According to r2SCAN, Sc₁₇Ti₄Ta₄C₂₁ (P1̄, triclinic) has an E_compound − E_competing phases of 23 meV per atom and a DOS at the Fermi level of 0.21 per eV per atom.

At the r2SCAN level, Zr₁₉N₂₀ (P3̄m1, trigonal) shows an E_compound − E_competing phases of 64 meV per atom, a crystal binding energy relative to isolated atoms of 7.09 eV/atom and a DOS at the Fermi level of 0.23 per eV per atom.

At the r2SCAN level, TiRe₄Si (Cmmm, orthorhombic) shows an E_compound − E_competing phases of 4 meV per atom.

According to LAK, Be₁₁Al₂Si₁₁P₂₄ (P1, triclinic) has an E_compound − E_competing phases of 14 meV per atom.

At the r2SCAN level, NiGa₂ (Pmm2, orthorhombic) shows an E_compound − E_competing phases of 26 meV per atom, a crystal binding energy relative to isolated atoms of 3.78 eV/atom and a DOS at the Fermi level of 0.34 per eV per atom.

According to r²SCAN+rVV10, TlGeCl₃ (P2₁2₁2₁, orthorhombic) has an E_compound − E_competing phases of 17 meV per atom and a crystal binding energy relative to isolated atoms of 3.15 eV/atom.

According to r²SCAN+rVV10, Li7BiS2 (Pnma) has an E_compound − E_competing phases of 19 meV per atom.

According to r2SCAN, Ni₁₈ZnGa₁₁Al₆ (Pm, monoclinic) has an E_compound − E_competing phases of 20 meV per atom and a DOS at the Fermi level of 0.40 per eV per atom.